{"compound": "amorphous H46B35Si10O9 at 1.782 g/cm³", "method": "r2SCAN with HSE06's shift", "remark": "a learned potential made the glass; this method failed a lab check: refractive index", "refractive index at 633 nm": 2.257}